Computed values

[r²SCAN+rVV10] x = 1.5 composition of a-SiOₓ modeled by Si44O66, one HF molecule, at one cell's bottleneck, in a ring of 7 Si and 5 O atoms, centred 2.05 Å from the nearest atom of the undisturbed glass, closest contact H to O 1.43 Å, at the transition state (remark: the glass is a bond-switching model): QTAIM charge of the molecule = -0.07 e, length of the intramolecular bond (r_intra) = 0.973 Å, maximum atomic displacement of the glass = 0.47 Å, strain energy stored in the glass = 0.41 eV
[r²SCAN+rVV10 on r²SCAN geometries] amorphous SiOCN with 11% H and one added Ni atom, in charge state -1, EF = (E_VBM + E_CBM)/2, averaged over the most favourable site per cell (remark: not checked against measurements; the glass is a bond-switching model): E_sol (ref. bulk Ni) = 2.58 eV, E_sol vs. isolated Ni atom = -2.27 eV
[r2SCAN] MgO [#225], cleavage fracture on (111) planes, split across an interplanar gap of 1.21 Å, exposing oxygen on one face and magnesium on the opposite face (remark: not checked against measurements): maximum traction under rigid separation = 87.2 GPa, crack opening at the maximum of the traction–separation curve = 0.8 Å
[r²SCAN on r²SCAN+rVV10 geometries] Pt(111), with a quarter layer of O in fcc hollows (2×2), surface Pt atom (bonded to O and 9 Pt, and to Ru of the adsorbate; 1.1 Å below the adsorbate-free surface's top heavy atom) beside the adsorbed product of the step Ru(dmbd)(CO)3 → C9H9O3Ru* + H* (Ru(dmbd)(CO)3 dissociates at a C-H bond of one of the diene's methyls; dmbd = 2,3-dimethylbutadiene), coverage 0.94 per nm² (remark: the program warned about the relaxation's electronic state; the product may have lower forms): ground-state Bader charge of Pt = 0.14 e, Bader charge of Pt with the core hole (hole charge included) = 0.16 e
[DD-PBE0 on HSE06 geometries] monoclinic HfO2, Mg–F defect pair (Mg_Hf–F_O), charge 0, spin 1/2, on the O site with 3 Hf at a mean 2.08 Å, about C1 symmetry, nucleus: O with 3 Hf at 2.04 to 2.18 Å, 2.64 Å from the atom with the most spin (remark: this charge is never the stable one; the sign means little, as η is near 1): nuclear quadrupole coupling constant of ¹⁷O = 1.47 MHz
[rev-vdW-DF2] the reaction Ti(N(CH3)2)CpN* → Ti(N(CH3)2)(Cp)* + N* on N/Ti-terminated TiN(100): d(Ti–N) at the transition state for the bond being cleaved = 3.06 Å, transition-state imaginary-mode wavenumber with immobile slab atoms, sign dropped = 119 cm⁻¹, total net Bader charge of the adsorbed species in the TS geometry = -0.56 e, E_ZPE(TS) − E_ZPE(IS) = -0.05 eV
[PBEsol on HSE06 geometries] diamond (C), O–Mg defect pair (O_C–Mg_C), charge -1, spin 1/2, about Cs symmetry, nucleus: C with 4 C at 1.50 to 1.56 Å, 1.5 Å from the atom with the most spin: carbon-13 contact hyperfine coupling = -13.4 MHz, b(¹³C) (where A∥ = a + 2b) = -0.94 MHz, N↑ − N↓ in the atom's Voronoi cell = 0.000 electrons
[ωB97X-D3(BJ)] gas-phase reaction between Ta(CH3)3Cl2 and OH yielding Ta(CH2)(CH3)2Cl2 and H2O by abstraction: q_Ta (Hirshfeld, product 1) = 0.65 e, newly formed O–H bond distance in product 2 = 0.96 Å, second-product Mayer bond order for the newly created O–H bond = 1.00, Hirshfeld charge of the oxygen atom in the second product = -0.33 e
[TASK on r²SCAN geometries] heavily Y-doped ZnO (P6₃mc) at a doping level of 5.9×10²⁰ cm⁻³ (1.39% of Zn replaced), periodically doped with neutral impurities, r2SCAN cell parameters from before doping, excluding SOC (remark: not checked against measurements): M_rms·V_cell for dopant scattering of electrons (q = 0.40 Å⁻¹, states 0.54 eV from Ec) = 42 eV Å³
[LAK on r²SCAN geometries] amorphous phase of InGaZnO4 (3 K/ps quench), O atom (bonded to 2 In, 1 Ga and 1 Zn; 3.72 Å from the defect) at interstitial H (charge +1; as a hydroxyl; nearest metals Ga at 2.4 Å, Zn at 2.5 Å, In at 2.9 Å, Zn at 3.0 Å and Ga at 3.3 Å) (remark: such values missed their lab check; a learned potential made the glass): ¹⁷O C_Q = -1.51 MHz
[HSE06 ΔSCF on r²SCAN+rVV10 geometries] amorphous Si2N2O with 1.7 NH2, 3.4 OH and 3.4 NH per nm², surface O atom (bonded to Si, and to Hf of the adsorbate; accepting an H bond from N; 0.3 Å below the adsorbate-free surface's top heavy atom) beside intact adsorbed HfI4, coverage 0.85 per nm² (remark: its lab check passed, but had no case like this; one small patch, and a learned potential made the glass; the surface is metastable, as it has a lower form; a bond of the surface opens): binding energy Eb of the oxygen 1s level with respect to the vacuum level of the surface without adsorbates (calibrated to one measured line) = 535.31 eV, EB(O 1s) − EB(substrate O 1s) = -1.00 eV
[r²SCAN+rVV10//rev-vdW-DF2] CH2CHCH2-precovered Ir(111) (2.9 CH2CHCH2 per nm²) with adsorbed CH3CH2OH, slab area 1.03 × 10⁻¹⁴ cm² per cell (remark: the same calculation in rev-vdW-DF2 missed its lab check on clean surfaces): adsorption energy E_ads (negative = bound) = -0.66 eV